{"compound": "interstitial B at the coincidence interface of B20 CoSi(001) with Ti-terminated TiN(111)", "system": "one solute atom per 1.15 nm², matched at 6:15 surface cells, rotated by 0°, TiN strained by 1.5% and -2.4%", "method": "RPBE", "remark": "not checked against measurements; an idealized interface, with no sites tried inside the TiN; the interface was relaxed in a higher electronic state", "segregation energy from an interstitial site in bulk CoSi (negative if bound) (most stable site) [eV]": -2.65}